First-principles data

Task: estimate the DFT (r2SCAN) result for KNa4AgSb2 (R-3m, No. 166).
Answer: mh* (harmonic average over directions) 0.427 m_0

Q: What does TPSS give for a 2D sheet of InSe (indium monoselenide) (+1.5% equibiaxial in-plane strain)?
A: The mh* (harmonic average over directions) is 3.038 m_0, the ΔE vs. the undeformed cell is 2.588 meV/atom and the avg. in-plane σ2D (tension > 0) is 0.872 N/m.

Task: estimate the WC result for rock-salt SrO (Fm-3m).
Answer: mh* (harmonic average over directions) 0.803 m_0

Q: What does DFT (LDA) give for BaTi2SnO6 (Fm-3m)?
A: The mh* (harmonic average over directions) is 0.800 m_0.

Q: What does DFT-PBEsol give for InAl2Sb3 (P3m1, No. 156)?
A: The mh* (harmonic average over directions) is 0.113 m_0, the arithmetic mean of the Voigt and Reuss shear moduli is 25.81 GPa, the aggregate Young's modulus Y (VRH) is 66.03 GPa, the single-crystal elastic constant C11 is 88.90 GPa and the single-crystal elastic constant C12 is 32.68 GPa.

Task: estimate the DFT-PBE result for KLiNb2O6 (R3, No. 146) (remark: doubtful).
Answer: mh* (harmonic average over directions) 2.971 m_0

Task: estimate the RPBE result for Cd4SSeTe2 (Pm, No. 6) (P = 1.5 GPa).
Answer: mh* (harmonic average over directions) 0.191 m_0

Q: What does DFT (LDA) give for Cu2ZnZrS4 (I-42m, No. 121) (remark: doubtful)?
A: The mh* (harmonic average over directions) is 2.082 m_0.